At the HSE06 level, a Ga dangling bond (back-bonds to two As and one O) near Al2O3 on In0.5Ga0.5As(001) with a cation-terminated surface (0.4 Å into the In0.5Ga0.5As from interface 1, its upper cation-terminated (001) face against Al2O3) (remark: one site in one model; shallow levels aren't counted) shows a defect charge q stable over the whole In0.5Ga0.5As bandgap of 1 e.